Mn₃CaO₅ (P2₁/m) by r2SCAN+U -> nearest-neighbour Mn–O distance 1.90 Å, nearest-neighbour Ca–O distance 2.30 Å
La₄GeAsTe₂ (P2/m) by r2SCAN+rVV10 -> nearest-neighbour La–Ge distance 3.05 Å, nearest-neighbour La–As distance 3.07 Å, nearest-neighbour La–Te distance 3.27 Å
Ru₃FeV (P1̄) by DFT (r2SCAN) -> nearest-neighbour V–Ru distance 2.55 Å, Fe–Fe nearest-neighbor distance 2.56 Å, nearest-neighbour Fe–Ru distance 2.57 Å
NbRhFeO₆ (P4₂nm) by r2SCAN+U -> nearest-neighbour Nb–O distance 1.96 Å, nearest-neighbour Rh–O distance 1.96 Å, nearest-neighbour Fe–O distance 1.98 Å